Relaxed structures from a DFT study of these cases:
- bis(N,N'-diisopropylacetamidinato)cobalt adsorbed on a full inhibitor layer of (dimethylamino)trimethylsilane (bound by SiMe3(NMe2) + H* → SiC3H9* + C2H7N; 0.7 per nm²) on methylated amorphous SiO2 (a model of SiOCH), with 2.8 Si-CH3 and 1.4 OH per nm²
- the reaction O-H* + Co(iPr-amd)2 → O-Co(iPr-amd)* + HiPr-amd (Co(iPr-amd)2 = bis(N,N'-diisopropylacetamidinato)cobalt) at a full inhibitor layer of (dimethylamino)trimethylsilane (bound by SiMe3(NMe2) + H* → SiC3H9* + C2H7N; 0.7 per nm²) on methylated amorphous SiO2 (a model of SiOCH), with 2.8 Si-CH3 and 1.4 OH per nm²
- the reaction O-[C3H9Si]* + Co(iPr-amd)2 → O-Co(iPr-amd)* + [C3H9Si]iPr-amd (Co(iPr-amd)2 = bis(N,N'-diisopropylacetamidinato)cobalt) at a full inhibitor layer of (dimethylamino)trimethylsilane (bound by SiMe3(NMe2) + H* → SiC3H9* + C2H7N; 0.7 per nm²) on methylated amorphous SiO2 (a model of SiOCH), with 2.8 Si-CH3 and 1.4 OH per nm²

They can include metastable forms and reference structures, such as a clean host or a free molecule. Learned potentials proposed many of the starting structures, and made any amorphous part.

A slab (C23CoH62N4O56Si30, net moment 1 μB), relaxed in r2SCAN+rVV10 with the first 34 atoms held:
176
Lattice="12.0481 0 0 -0.1842 12.0409 0 0 0 30" pbc="T T F"
H 6.495 8.504 6
H 1.397 2.37 6.221
H 5.891 4.253 6.189
H 11.44 11.547 6.236
O 0.269 11.591 6.618
O 0.771 2.226 6.933
O 8.161 3.645 7.092
H 10.633 4.226 7.212
Si 6.606 3.958 7.436
Si 6.571 8.685 7.449
Si 0.771 0.764 7.654
O 7.192 10.182 7.744
H 2.94 4.14 7.884
Si 9.444 3.98 8.027
O 5.941 2.668 8.148
O 7.549 7.546 8.092
O 5.076 8.57 8.086
O 2.237 0.405 8.21
O 6.488 5.182 8.481
O 9.145 0.083 8.704
O 11.695 0.874 8.784
O 9.067 5.368 8.81
O 3.884 10.753 8.875
O 9.703 2.679 8.951
Si 7.654 6.183 8.968
Si 7.948 10.878 9.001
Si 3.326 0.06 9.346
Si 10.2 1.178 9.301
Si 4.285 9.267 9.312
O 8.806 9.659 9.647
O 2.968 8.441 9.835
O 6.863 11.426 10.101
O 5.329 9.28 10.562
O 2.308 11.819 10.685
Si 3.019 4.299 9.331
O 3.018 5.894 9.465
O 4.473 1.163 9.662
Si 5.369 2.512 9.671
O 4.386 3.744 9.991
O 1.804 3.606 10.155
O 7.303 6.464 10.514
Si 2.85 7.022 10.579
O 6.541 2.618 10.81
O 10.333 1.093 10.904
Si 9.2 9.479 11.213
O 1.409 6.785 11.29
O 10.673 10.043 11.474
O 11.731 3.267 11.551
O 4.135 7.031 11.583
Si 1.302 3.321 11.671
O 9.021 7.964 11.717
Si 7.095 11.465 11.715
Si 10.472 2.334 11.935
O 9.043 3.153 11.879
Si 4.969 8.399 11.915
Si 7.584 2.403 12.037
Si 7.673 7.089 11.95
Si 2.008 0.301 12.13
O 7.95 0.839 12.058
O 8.168 10.34 12.099
O 1.971 1.934 12.214
O 0.32 11.838 12.344
O 6.409 7.965 12.513
O 1.697 4.575 12.653
Si 1.166 6.122 12.758
Si 11.426 10.615 12.782
O 5.868 11.278 12.75
O 3.975 9.253 12.857
O 7.988 5.956 13.03
O 0.265 9.355 13.27
O 2.752 11.634 13.256
O 10.771 1.82 13.425
O 11.71 6.119 13.37
O 7.065 2.734 13.538
O 1.935 7.185 13.736
H 9.221 3.91 13.763
Si 3.361 10.289 13.943
O 10.397 11.247 13.881
Si 1.132 8.492 14.331
Si 5.982 11.223 14.415
Si 10.335 0.704 14.516
H 7.143 9.111 14.54
O 9.153 4.299 14.645
Si 8.485 5.795 14.577
O 8.791 1.028 14.86
Si 7.381 1.859 14.916
Si 11.289 6.507 14.933
O 9.703 6.841 14.907
O 2.254 9.525 14.859
H 8.29 10.404 14.861
O 4.535 10.707 14.943
O 6.253 0.695 14.968
C 7.269 10.074 15.037
H 2.295 1.179 15.387
O 0.059 7.876 15.374
H 6.221 5.542 15.475
H 1.541 2.747 15.693
C 7.113 6.107 15.749
H 6.852 7.169 15.732
O 11.212 0.846 15.835
H 11.396 4.211 15.812
C 11.788 5.183 16.11
H 3.976 6.905 16.139
H 7.108 9.92 16.107
C 1.836 1.803 16.159
H 0.831 5.13 16.168
H 6.295 3.446 16.428
C 7.191 2.824 16.464
H 8.048 3.457 16.67
H 2.379 7.385 16.741
H 7.377 5.868 16.782
H 1.259 10.749 16.753
Si 0.379 0.949 16.945
H 2.61 2.021 16.9
C 3.444 7.358 16.977
H 11.417 5.416 17.113
H 3.801 8.385 17.078
H 4.656 11.715 17.201
H 7.066 2.118 17.287
H 9.505 7.658 17.275
C 0.637 11.264 17.488
H 11.783 10.666 17.641
H 7.284 -0.001 17.67
H 9.606 10.04 17.926
H 11.075 8.118 17.957
H 11.414 2.914 18.069
H 3.427 5.525 18.065
C 10.014 7.981 18.183
C 3.677 6.577 18.263
C 4.462 11.767 18.272
H 3.605 0.027 18.405
C 11.758 1.926 18.383
H 1.186 11.276 18.434
H 8.623 11.703 18.501
H 4.62 3.936 18.605
N 5.887 9.694 18.586
H 3.854 9.771 18.603
C 7.542 11.601 18.564
H 5.266 0.511 18.71
N 5.071 6.659 18.652
C 9.408 9.278 18.693
C 7.127 10.163 18.679
H 10.912 1.41 18.845
N 7.967 9.139 18.836
H 8.396 3.725 18.933
H 9.479 5.115 18.891
H 9.918 7.193 18.929
Co 6.499 7.892 18.936
C 4.671 10.41 18.95
H 1.71 6.972 19.097
H 0.472 2.067 19.154
C 5.755 5.653 19.195
H 7.381 0.137 19.425
N 6.996 6.046 19.448
C 2.76 7.06 19.388
C 5.191 4.288 19.466
C 8.895 4.472 19.553
H 2.965 8.105 19.625
H 5.979 3.566 19.667
H 11.148 9.809 19.881
C 10.065 9.725 19.999
H 9.583 3.955 20.227
H 4.508 4.306 20.32
C 7.872 5.295 20.335
H 2.917 6.474 20.297
H 9.679 10.692 20.327
C 4.552 10.531 20.469
H 9.166 6.962 20.8
H 9.86 9.001 20.789
H 3.588 10.96 20.756
H 7.267 4.596 20.927
H 4.652 9.55 20.939
H 5.341 11.177 20.865
C 8.542 6.24 21.324
H 7.793 6.797 21.89
H 9.17 5.685 22.024

A slab (C23CoH62N4O56Si30, net moment 1 μB), relaxed in r2SCAN+rVV10 with the first 34 atoms held:
176
Lattice="12.0481 0 0 -0.1842 12.0409 0 0 0 30" pbc="T T F"
H 6.495 8.504 6
H 1.397 2.37 6.221
H 5.891 4.253 6.189
H 11.44 11.547 6.236
O 0.269 11.591 6.618
O 0.771 2.226 6.933
O 8.161 3.645 7.092
H 10.633 4.226 7.212
Si 6.606 3.958 7.436
Si 6.571 8.685 7.449
Si 0.771 0.764 7.654
O 7.192 10.182 7.744
H 2.94 4.14 7.884
Si 9.444 3.98 8.027
O 5.941 2.668 8.148
O 7.549 7.546 8.092
O 5.076 8.57 8.086
O 2.237 0.405 8.21
O 6.488 5.182 8.481
O 9.145 0.083 8.704
O 11.695 0.874 8.784
O 9.067 5.368 8.81
O 3.884 10.753 8.875
O 9.703 2.679 8.951
Si 7.654 6.183 8.968
Si 7.948 10.878 9.001
Si 3.326 0.06 9.346
Si 10.2 1.178 9.301
Si 4.285 9.267 9.312
O 8.806 9.659 9.647
O 2.968 8.441 9.835
O 6.863 11.426 10.101
O 5.329 9.28 10.562
O 2.308 11.819 10.685
Si 3.02 4.299 9.329
O 3.03 5.895 9.458
O 4.475 1.162 9.663
Si 5.37 2.512 9.67
O 4.385 3.741 9.992
O 1.802 3.608 10.15
O 7.305 6.467 10.514
Si 2.854 7.02 10.573
O 6.543 2.626 10.806
O 10.333 1.091 10.904
Si 9.198 9.483 11.214
O 1.407 6.772 11.27
O 10.671 10.048 11.476
O 11.735 3.262 11.555
O 4.134 7.032 11.582
Si 1.307 3.319 11.667
O 9.022 7.967 11.719
Si 7.092 11.468 11.717
Si 10.474 2.331 11.936
O 9.048 3.154 11.874
Si 4.971 8.399 11.917
Si 7.585 2.412 12.034
Si 7.676 7.09 11.951
Si 2.006 0.3 12.129
O 7.941 0.846 12.057
O 8.167 10.345 12.1
O 1.977 1.932 12.209
O 0.317 11.841 12.344
O 6.411 7.964 12.516
O 1.71 4.572 12.646
Si 1.172 6.117 12.743
Si 11.424 10.618 12.784
O 5.867 11.278 12.755
O 3.982 9.253 12.864
O 7.997 5.954 13.026
O 0.26 9.358 13.272
O 2.748 11.629 13.252
O 10.765 1.817 13.428
O 11.722 6.102 13.366
O 7.072 2.757 13.534
H 9.232 3.897 13.747
O 1.941 7.193 13.704
Si 3.36 10.289 13.944
O 10.397 11.246 13.888
Si 1.138 8.489 14.319
Si 5.962 11.254 14.422
Si 10.319 0.702 14.518
O 9.177 4.289 14.629
Si 8.509 5.783 14.567
H 7.074 9.126 14.694
O 8.766 1.011 14.836
H 8.269 10.409 14.835
O 6.217 0.737 14.944
Si 7.374 1.871 14.907
Si 11.304 6.49 14.929
O 9.72 6.832 14.899
O 2.254 9.52 14.858
O 4.522 10.722 14.949
C 7.249 10.129 15.086
H 2.268 1.122 15.306
H 6.261 5.476 15.432
O 0.084 7.853 15.367
H 1.487 2.692 15.511
C 7.125 6.072 15.729
H 6.83 7.124 15.696
H 11.385 4.201 15.82
O 11.163 0.856 15.856
C 1.808 1.79 16.038
C 11.783 5.17 16.118
H 2.782 6.9 16.092
H 0.823 5.105 16.195
H 7.138 10.089 16.176
H 4.192 7.96 16.267
H 4.384 6.204 16.354
C 7.224 2.804 16.48
H 6.328 3.426 16.486
C 3.728 7.034 16.618
H 2.591 2.076 16.746
H 8.089 3.427 16.687
H 9.203 8.829 16.711
H 1.135 10.724 16.691
H 7.371 5.847 16.769
Si 0.381 0.97 16.912
H 11.397 5.413 17.113
H 7.117 2.068 17.279
H 10.746 8.317 17.397
H 5.235 0.178 17.489
C 0.635 11.295 17.476
C 9.682 8.437 17.608
H 3.893 10.91 17.655
H 9.247 7.456 17.81
H 11.787 10.745 17.772
H 1.583 8.046 17.94
H 8.561 0.01 17.961
H 11.518 2.985 18.041
H 4.496 4.555 18.138
C 3.507 7.099 18.126
H 2.917 9.175 18.173
C 4.347 11.75 18.182
H 1.308 11.321 18.336
H 3.748 0.436 18.417
C 11.833 1.988 18.353
H 3.048 6.153 18.444
C 2.525 8.203 18.472
H 9.782 10.367 18.49
H 8.623 4.686 18.725
H 10.983 1.505 18.841
N 4.778 7.243 18.824
C 9.467 9.362 18.798
C 7.985 11.91 18.974
H 0.573 2.107 19.102
C 4.987 4.757 19.091
C 5.49 6.175 19.131
Co 6.397 8.378 19.069
N 8.059 9.417 19.146
C 7.372 10.545 19.111
H 7.442 0.655 19.162
H 5.804 4.048 19.203
N 6.065 10.282 19.165
H 9.491 6.088 19.361
N 6.745 6.524 19.439
H 2.316 8.226 19.543
C 5.057 11.286 19.451
C 8.857 5.244 19.636
H 11.397 9.025 19.714
H 8.818 12.035 19.667
H 5.735 0.122 19.891
H 4.253 4.574 19.88
C 10.34 8.964 19.985
H 3.659 9.81 20.177
H 9.43 4.592 20.3
C 7.579 5.721 20.321
H 10.132 7.941 20.3
C 4.097 10.75 20.506
H 7.015 4.827 20.613
H 3.294 11.464 20.704
H 10.162 9.622 20.839
H 8.343 7.457 21.355
H 4.631 10.558 21.438
C 7.868 6.506 21.598
H 6.936 6.729 22.122
H 8.522 5.944 22.268

A slab (C23CoH62N4O56Si30, net moment 3 μB), relaxed in r2SCAN+rVV10 with the first 34 atoms held:
176
Lattice="12.0481 0 0 -0.1842 12.0409 0 0 0 30" pbc="T T F"
H 6.495 8.504 6
H 1.397 2.37 6.221
H 5.891 4.253 6.189
H 11.44 11.547 6.236
O 0.269 11.591 6.618
O 0.771 2.226 6.933
O 8.161 3.645 7.092
H 10.633 4.226 7.212
Si 6.606 3.958 7.436
Si 6.571 8.685 7.449
Si 0.771 0.764 7.654
O 7.192 10.182 7.744
H 2.94 4.14 7.884
Si 9.444 3.98 8.027
O 5.941 2.668 8.148
O 7.549 7.546 8.092
O 5.076 8.57 8.086
O 2.237 0.405 8.21
O 6.488 5.182 8.481
O 9.145 0.083 8.704
O 11.695 0.874 8.784
O 9.067 5.368 8.81
O 3.884 10.753 8.875
O 9.703 2.679 8.951
Si 7.654 6.183 8.968
Si 7.948 10.878 9.001
Si 3.326 0.06 9.346
Si 10.2 1.178 9.301
Si 4.285 9.267 9.312
O 8.806 9.659 9.647
O 2.968 8.441 9.835
O 6.863 11.426 10.101
O 5.329 9.28 10.562
O 2.308 11.819 10.685
Si 3.025 4.298 9.328
O 3.035 5.893 9.459
O 4.473 1.162 9.66
Si 5.369 2.51 9.67
O 4.389 3.742 9.992
O 1.808 3.601 10.145
O 7.298 6.462 10.513
Si 2.853 7.02 10.571
O 6.534 2.611 10.815
O 10.328 1.092 10.902
Si 9.188 9.479 11.219
O 1.402 6.779 11.258
O 11.726 3.273 11.522
O 10.657 10.039 11.505
O 4.127 7.036 11.587
Si 1.297 3.317 11.657
O 9.014 7.962 11.718
Si 7.088 11.471 11.718
Si 10.464 2.348 11.912
O 9.033 3.163 11.856
Si 7.67 7.083 11.949
Si 4.968 8.4 11.919
Si 7.582 2.403 12.038
Si 1.996 0.294 12.13
O 7.956 0.84 12.061
O 8.148 10.334 12.102
O 1.958 1.928 12.208
O 0.305 11.834 12.329
O 6.405 7.955 12.516
O 1.691 4.575 12.635
Si 1.155 6.121 12.726
Si 11.417 10.621 12.805
O 5.857 11.306 12.753
O 3.992 9.259 12.875
O 7.993 5.944 13.021
O 11.695 6.121 13.324
O 0.249 9.368 13.317
O 2.72 11.614 13.262
O 10.753 1.846 13.402
O 7.077 2.736 13.543
H 9.221 3.881 13.732
O 1.922 7.183 13.703
O 10.403 11.272 13.91
Si 3.353 10.284 13.958
Si 1.129 8.474 14.344
Si 5.961 11.253 14.421
Si 10.352 0.744 14.513
H 7.105 9.129 14.536
O 9.148 4.26 14.619
Si 8.493 5.758 14.562
O 8.807 1.039 14.887
Si 7.398 1.875 14.93
Si 11.3 6.457 14.906
O 9.714 6.791 14.913
O 2.267 9.488 14.876
H 8.262 10.414 14.859
O 6.261 0.719 14.98
C 7.239 10.09 15.036
O 4.514 10.745 14.955
H 6.222 5.494 15.421
O 0.071 7.816 15.378
H 11.359 4.135 15.716
C 7.103 6.066 15.716
H 6.839 7.126 15.681
O 11.302 0.974 15.77
H 0.86 4.965 15.951
C 11.821 5.078 16.006
H 2.843 6.547 16.065
H 4.523 7.09 16.129
H 7.083 9.933 16.107
C 7.227 2.823 16.494
H 6.322 3.431 16.495
H 2.15 1.454 16.623
H 8.082 3.462 16.697
C 3.641 6.876 16.732
H 8.803 8.225 16.735
H 0.988 10.661 16.683
H 7.336 5.835 16.756
H 11.563 5.295 17.045
H 11.338 10.275 16.965
H 3.331 7.808 17.21
Si 11.949 0.653 17.253
H 7.134 2.095 17.302
H 4.206 4.884 17.267
C 0.127 10.883 17.317
C 1.441 1.683 17.423
H 1.215 2.751 17.38
H 10.303 8.41 17.646
C 9.217 8.338 17.734
H 7.169 11.833 17.679
C 3.93 5.818 17.786
H 8.779 10.43 17.778
H 1.845 5.231 17.999
H 8.973 7.439 18.308
H 0.377 10.554 18.328
H 9.751 0.575 18.387
H 1.938 1.484 18.376
H 10.439 2.202 18.443
C 8.631 9.554 18.432
H 5.845 0.248 18.489
C 10.678 1.138 18.526
C 2.677 5.556 18.625
N 5.024 6.272 18.619
C 6.594 11.74 18.602
N 7.218 9.323 18.654
H 4.908 3.61 18.823
C 6.343 10.294 18.913
H 3.846 11.307 18.919
H 2.66 9.157 18.951
H 2.385 6.477 19.136
Co 5.938 7.923 19.311
H 7.358 0.172 19.399
H 2.852 4.79 19.383
N 5.224 9.809 19.436
H 11.031 0.95 19.543
C 5.624 5.516 19.533
H 10.41 10.01 19.599
H 6.455 3.546 19.681
C 5.475 4.025 19.653
C 4.056 10.609 19.745
C 9.347 9.819 19.758
H 8.546 4.669 19.863
C 2.859 9.68 19.887
H 1.964 10.236 20.174
N 6.395 6.247 20.333
H 8.917 10.678 20.279
H 9.125 6.263 20.357
H 9.244 8.946 20.407
H 4.964 3.769 20.584
C 8.648 5.347 20.714
H 3.063 8.932 20.658
H 5.295 0.055 20.94
C 4.26 11.418 21.027
C 7.284 5.68 21.323
H 3.372 12.012 21.26
H 9.308 4.879 21.449
H 6.851 4.753 21.728
H 4.452 10.741 21.862
H 7.828 7.618 22.082
C 7.435 6.673 22.467
H 6.469 6.876 22.931
H 8.12 6.298 23.229

A slab (C7H28O56Si30), relaxed in r2SCAN+rVV10 with the first 34 atoms held:
121
Lattice="12.0481 0 0 -0.1842 12.0409 0 0 0 27.5" pbc="T T F"
H 6.495 8.504 6
H 1.397 2.37 6.221
H 5.891 4.253 6.189
H 11.44 11.547 6.235
O 0.269 11.591 6.618
O 0.771 2.226 6.933
O 8.161 3.645 7.092
H 10.633 4.226 7.212
Si 6.606 3.958 7.436
Si 6.571 8.685 7.449
Si 0.771 0.764 7.654
O 7.192 10.182 7.743
H 2.94 4.14 7.884
Si 9.444 3.98 8.027
O 5.941 2.668 8.148
O 7.549 7.546 8.092
O 5.076 8.57 8.086
O 2.237 0.405 8.21
O 6.488 5.182 8.481
O 9.145 0.083 8.704
O 11.695 0.874 8.784
O 9.067 5.368 8.81
O 3.884 10.753 8.875
O 9.703 2.679 8.951
Si 7.654 6.183 8.968
Si 7.948 10.878 9
Si 3.326 0.06 9.347
Si 10.2 1.178 9.301
Si 4.285 9.267 9.312
O 8.806 9.659 9.647
O 2.968 8.441 9.835
O 6.863 11.426 10.101
O 5.329 9.28 10.562
O 2.308 11.819 10.685
Si 3.017 4.299 9.33
O 3.013 5.893 9.468
O 4.472 1.164 9.661
Si 5.366 2.514 9.67
O 4.386 3.746 9.989
O 1.804 3.598 10.148
O 7.306 6.461 10.517
Si 2.848 7.024 10.58
O 6.534 2.621 10.812
O 10.324 1.089 10.903
Si 9.202 9.482 11.213
O 1.404 6.793 11.286
O 11.725 3.267 11.529
O 10.678 10.031 11.486
O 4.133 7.033 11.584
Si 1.297 3.316 11.663
O 9.02 7.967 11.717
Si 7.092 11.467 11.715
Si 10.464 2.342 11.918
O 9.036 3.16 11.859
Si 4.968 8.401 11.918
Si 7.579 2.411 12.036
Si 7.676 7.09 11.951
Si 2.003 0.294 12.132
O 7.937 0.845 12.067
O 8.172 10.348 12.097
O 1.962 1.929 12.211
O 0.314 11.831 12.336
O 6.408 7.962 12.516
O 1.685 4.576 12.64
Si 1.155 6.122 12.749
O 5.862 11.27 12.743
Si 11.426 10.612 12.794
O 3.979 9.249 12.869
O 8.008 5.965 13.036
O 0.256 9.359 13.31
O 2.735 11.616 13.261
O 10.756 1.835 13.408
O 11.696 6.123 13.356
O 7.079 2.757 13.54
O 1.927 7.175 13.735
H 9.213 3.884 13.758
O 10.392 11.256 13.883
Si 3.353 10.28 13.957
Si 1.13 8.477 14.353
Si 5.964 11.245 14.408
Si 10.336 0.721 14.501
O 9.159 4.278 14.639
Si 8.5 5.774 14.578
H 7.087 9.117 14.657
H 8.279 10.405 14.75
O 6.24 0.723 14.933
O 8.79 1.027 14.861
Si 7.385 1.868 14.914
Si 11.304 6.468 14.939
O 2.264 9.498 14.881
O 4.529 10.717 14.949
O 9.714 6.803 14.965
C 7.271 10.121 15.042
H 6.227 5.47 15.431
O 0.068 7.835 15.393
H 11.441 4.141 15.723
C 7.093 6.067 15.722
H 6.805 7.119 15.673
O 11.272 0.915 15.778
H 0.879 5.047 16.07
C 11.836 5.102 16.052
H 7.21 10.088 16.132
C 7.211 2.785 16.493
H 6.293 3.372 16.511
H 8.056 3.433 16.705
H 7.344 5.839 16.758
H 0.719 10.54 16.878
H 11.052 10.149 16.994
H 11.499 5.286 17.075
H 1.892 1.364 17.187
Si 11.625 0.531 17.347
H 7.136 2.036 17.286
C 11.849 10.76 17.426
H 0.799 2.64 17.731
C 1.034 1.578 17.829
H 9.261 0.362 18.058
H 9.879 1.996 18.303
C 10.132 0.936 18.383
H -0.052 10.429 18.458
H 1.338 1.393 18.862
H 10.303 0.712 19.439

A slab (C7H28O56Si30), relaxed in r2SCAN+rVV10 with the first 34 atoms held:
121
Lattice="12.0481 0 0 -0.1842 12.0409 0 0 0 27.5" pbc="T T F"
H 6.495 8.504 6
H 1.397 2.37 6.221
H 5.891 4.253 6.189
H 11.44 11.547 6.235
O 0.269 11.591 6.618
O 0.771 2.226 6.933
O 8.161 3.645 7.092
H 10.633 4.226 7.212
Si 6.606 3.958 7.436
Si 6.571 8.685 7.449
Si 0.771 0.764 7.654
O 7.192 10.182 7.743
H 2.94 4.14 7.884
Si 9.444 3.98 8.027
O 5.941 2.668 8.148
O 7.549 7.546 8.092
O 5.076 8.57 8.086
O 2.237 0.405 8.21
O 6.488 5.182 8.481
O 9.145 0.083 8.704
O 11.695 0.874 8.784
O 9.067 5.368 8.81
O 3.884 10.753 8.875
O 9.703 2.679 8.951
Si 7.654 6.183 8.968
Si 7.948 10.878 9
Si 3.326 0.06 9.347
Si 10.2 1.178 9.301
Si 4.285 9.267 9.312
O 8.806 9.659 9.647
O 2.968 8.441 9.835
O 6.863 11.426 10.101
O 5.329 9.28 10.562
O 2.308 11.819 10.685
Si 3.016 4.299 9.331
O 3.015 5.894 9.467
O 4.473 1.164 9.663
Si 5.368 2.514 9.67
O 4.384 3.745 9.99
O 1.803 3.605 10.156
O 7.304 6.467 10.514
Si 2.85 7.023 10.58
O 6.539 2.63 10.81
O 10.325 1.085 10.904
Si 9.203 9.482 11.212
O 1.41 6.788 11.292
O 11.729 3.255 11.546
O 10.682 10.031 11.472
O 4.136 7.032 11.583
Si 1.299 3.316 11.67
O 9.021 7.968 11.72
Si 7.092 11.466 11.715
Si 10.471 2.325 11.936
O 9.046 3.151 11.88
Si 7.675 7.093 11.949
Si 4.97 8.401 11.917
Si 7.58 2.412 12.039
Si 2.006 0.297 12.13
O 7.932 0.847 12.059
O 8.176 10.351 12.097
O 1.973 1.931 12.215
O 0.316 11.839 12.335
O 6.41 7.967 12.517
O 1.679 4.573 12.654
O 5.864 11.267 12.746
Si 1.154 6.122 12.756
Si 11.434 10.609 12.778
O 3.978 9.248 12.867
O 7.998 5.959 13.027
O 0.285 9.36 13.27
O 2.738 11.618 13.258
O 10.774 1.809 13.424
O 11.693 6.135 13.357
O 7.073 2.758 13.541
H 9.215 3.891 13.74
O 1.927 7.17 13.746
O 10.402 11.233 13.877
Si 3.357 10.281 13.953
Si 1.133 8.484 14.338
Si 5.964 11.249 14.413
Si 10.324 0.688 14.508
O 9.181 4.288 14.62
Si 8.497 5.774 14.568
H 7.062 9.116 14.697
H 8.274 10.388 14.734
O 8.77 0.997 14.815
O 6.22 0.729 14.935
Si 7.382 1.858 14.906
Si 11.287 6.505 14.93
O 9.695 6.824 14.946
O 2.265 9.501 14.876
O 4.527 10.717 14.95
C 7.268 10.127 15.052
H 2.282 1.131 15.288
H 1.443 2.681 15.381
H 6.243 5.413 15.442
O 0.049 7.876 15.373
C 7.091 6.04 15.718
H 6.771 7.082 15.657
O 11.165 0.835 15.848
H 11.387 4.208 15.786
C 1.791 1.829 15.97
H 0.853 5.088 16.087
C 11.812 5.167 16.077
H 7.23 10.123 16.144
C 7.259 2.759 16.498
H 6.322 3.312 16.573
H 2.554 2.193 16.663
H 8.091 3.433 16.675
H 1.085 10.745 16.701
H 7.357 5.835 16.755
Si 0.389 1.014 16.886
H 11.491 5.398 17.096
H 7.253 1.998 17.283
C 0.695 11.373 17.504
H 11.478 3.033 17.96
H -0.156 10.856 17.954
C 11.832 2.06 18.302
H 1.477 11.452 18.263
H 11.006 1.565 18.819
H 0.578 2.23 19.032

A slab (C23CoH62N4O56Si30, net moment 1 μB), relaxed in r2SCAN+rVV10 with the first 34 atoms held:
176
Lattice="12.0481 0 0 -0.1842 12.0409 0 0 0 30" pbc="T T F"
H 6.495 8.504 6
H 1.397 2.37 6.221
H 5.891 4.253 6.189
H 11.44 11.547 6.236
O 0.269 11.591 6.618
O 0.771 2.226 6.933
O 8.161 3.645 7.092
H 10.633 4.226 7.212
Si 6.606 3.958 7.436
Si 6.571 8.685 7.449
Si 0.771 0.764 7.654
O 7.192 10.182 7.744
H 2.94 4.14 7.884
Si 9.444 3.98 8.027
O 5.941 2.668 8.148
O 7.549 7.546 8.092
O 5.076 8.57 8.086
O 2.237 0.405 8.21
O 6.488 5.182 8.481
O 9.145 0.083 8.704
O 11.695 0.874 8.784
O 9.067 5.368 8.81
O 3.884 10.753 8.875
O 9.703 2.679 8.951
Si 7.654 6.183 8.968
Si 7.948 10.878 9.001
Si 3.326 0.06 9.346
Si 10.2 1.178 9.301
Si 4.285 9.267 9.312
O 8.806 9.659 9.647
O 2.968 8.441 9.835
O 6.863 11.426 10.101
O 5.329 9.28 10.562
O 2.308 11.819 10.685
Si 3.029 4.28 9.319
O 3.037 5.876 9.448
O 4.471 1.162 9.662
Si 5.368 2.511 9.664
O 4.391 3.742 9.996
O 1.821 3.532 10.103
Si 2.857 7.013 10.545
O 7.322 6.362 10.552
O 6.542 2.631 10.781
O 10.35 1.09 10.902
O 1.387 6.769 11.193
Si 9.176 9.46 11.212
O 11.747 3.271 11.508
O 10.66 9.964 11.54
Si 1.313 3.272 11.619
O 4.121 7.04 11.57
O 9 7.93 11.626
O 9.06 3.195 11.722
Si 7.097 11.497 11.725
Si 10.461 2.377 11.887
Si 4.987 8.387 11.918
O 7.952 0.88 12.031
Si 7.627 2.46 11.971
Si 7.695 7.03 11.98
Si 1.959 0.248 12.125
O 8.153 10.346 12.097
O 1.934 1.884 12.218
O 0.275 11.773 12.317
O 6.423 7.939 12.492
O 1.754 4.548 12.553
Si 1.16 6.072 12.638
Si 11.392 10.575 12.837
O 5.887 11.347 12.802
O 4.048 9.237 12.926
O 11.699 6.003 13.228
O 8.087 6.082 13.22
O 2.64 11.521 13.256
O 10.726 1.877 13.393
H 4.197 5.279 13.389
O 7.161 2.861 13.467
O 0.185 9.334 13.455
O 1.913 7.128 13.633
H 10.093 8.299 13.941
O 10.373 11.277 13.901
H 8.511 9.043 14.011
Si 3.317 10.231 13.976
H 5.753 4.895 14.146
C 4.802 5.409 14.285
H 3.05 3.316 14.373
H 5.016 6.471 14.412
Si 1.097 8.348 14.368
Si 10.279 0.749 14.456
C 9.175 8.361 14.524
Si 5.86 11.444 14.464
Si 8.522 6.645 14.735
O 8.717 0.997 14.763
Si 7.405 1.985 14.838
O 6.138 0.959 14.917
Si 11.473 6.044 14.873
O 2.27 9.357 14.892
O 4.419 10.867 14.956
H 4.556 2.785 15.12
H 8.123 10.679 15.129
O 9.909 5.842 15.194
C 3.67 3.402 15.266
H 1.351 4.565 15.327
H 11.862 3.708 15.428
O 0.084 7.519 15.355
H 6.917 9.404 15.365
C 7.097 10.477 15.408
C 4.074 4.858 15.497
H 9.425 8.784 15.499
C 0.321 4.647 15.67
H 3.167 5.466 15.651
O 11.156 0.979 15.784
O 7.392 6.44 15.811
H 3.11 2.991 16.108
H 8.481 3.661 16.21
C 7.575 3.056 16.304
H 6.73 3.737 16.425
H 6.957 10.8 16.445
H 5.24 8.668 16.476
H 0.733 10.609 16.541
N 4.942 4.966 16.66
H 11.122 10.028 16.688
H 0.339 4.751 16.756
H 7.661 2.436 17.2
C 11.875 10.673 17.15
Si 11.491 0.399 17.286
Co 6.3 6.245 17.307
H 1.696 1.389 17.354
C 4.912 8.798 17.507
H 4.311 9.709 17.55
H 2.41 5.048 17.623
H 8.675 6.18 17.635
H 10.438 4.631 17.776
H 11.783 6.945 17.754
H 4.266 7.955 17.771
C 4.514 4.897 17.906
H 8.935 12.022 17.868
C 0.801 1.468 17.977
H 0.497 2.517 17.993
H 0.07 10.256 18.132
N 7.032 7.789 18.236
C 9.946 0.535 18.324
H 2.913 3.514 18.311
C 3.109 4.588 18.324
N 9.102 6.84 18.281
H 6.6 9.847 18.291
H 9.635 1.579 18.413
C 6.087 8.896 18.474
C 8.27 7.856 18.623
N 5.497 5.282 18.744
C 10.28 4.821 18.84
C 11.532 7.009 18.813
H 9.669 9.451 18.804
H 1.069 1.173 18.994
H 9.353 4.324 19.132
C 10.201 6.321 19.099
H 11.501 8.066 19.076
H 10.1 0.143 19.333
H 2.906 4.961 19.328
H 11.106 4.376 19.396
H 0.282 6.542 19.395
C 8.876 8.988 19.395
H 8.148 9.749 19.656
C 5.553 8.893 19.906
H 4.862 9.728 20.043
H 6.119 3.061 20.127
H 4.359 3.201 20.138
H 5.006 7.966 20.094
C 5.442 5.106 20.181
H 9.946 6.47 20.157
H 9.332 8.618 20.317
H 7.578 5.074 20.403
C 5.279 3.625 20.539
H 4.594 5.663 20.618
H 6.878 6.681 20.597
H 6.345 8.979 20.651
C 6.727 5.626 20.81
H 5.268 3.493 21.623
H 6.706 5.484 21.892
